Calculated properties

r2SCAN meta-GGA run on Au2CuIn in I-4m2 finished: states at the Fermi level per eV per atom of its element (Au 5d) = 0.068, states at the Fermi level per eV per atom of its element (Cu 3d) = 0.098, states at the Fermi level per eV per atom of its element (In 5s) = 0.12, states at the Fermi level per eV per atom of its element (In 5p) = 0.38
r2SCAN meta-GGA run on CaPdPtAl2 in P4/nmm finished: states at the Fermi level per eV per atom of its element (Ca 3d) = 0.37, states at the Fermi level per eV per atom of its element (Pd 4d) = 0.28, states at the Fermi level per eV per atom of its element (Pt 5d) = 0.20, states at the Fermi level per eV per atom of its element (Al 3p) = 0.49
r2SCAN meta-GGA run on Al11Co4 in P-1 finished: states at the Fermi level per eV per atom of its element (Co 3d) = 0.65, states at the Fermi level per eV per atom of its element (Al 3p) = 0.17
r2SCAN meta-GGA run on AuMg6Zn in I4/mmm finished: states at the Fermi level per eV per atom of its element (Au 5d) = 0.044, states at the Fermi level per eV per atom of its element (Zn 3d) = 0.004
r2SCAN meta-GGA run on CuPSe in Pnma finished: states at the Fermi level per eV per atom of its element (Cu 3d) = 0.092, states at the Fermi level per eV per atom of its element (P 3p) = 0.21, states at the Fermi level per eV per atom of its element (Se 4p) = 0.15
r2SCAN meta-GGA run on Ca2Ge3Pt5 in Ibam finished: states at the Fermi level per eV per atom of its element (Ca 3d) = 0.38, states at the Fermi level per eV per atom of its element (Pt 5d) = 0.37, states at the Fermi level per eV per atom of its element (Ge 4s) = 0.061, states at the Fermi level per eV per atom of its element (Ge 4p) = 0.55
r2SCAN meta-GGA run on HfMo5Ta4 in P4/mmm finished: states at the Fermi level per eV per atom of its element (Hf 5d) = 0.81, states at the Fermi level per eV per atom of its element (Ta 5d) = 0.48, states at the Fermi level per eV per atom of its element (Mo 4d) = 0.94
r2SCAN meta-GGA run on AlCCo2La in Cmcm finished: states at the Fermi level per eV per atom of its element (La 5d) = 0.38, states at the Fermi level per eV per atom of its element (La 4f) = 0.053, states at the Fermi level per eV per atom of its element (Co 3d) = 0.84, states at the Fermi level per eV per atom of its element (Al 3p) = 0.26, states at the Fermi level per eV per atom of its element (C 2p) = 0.23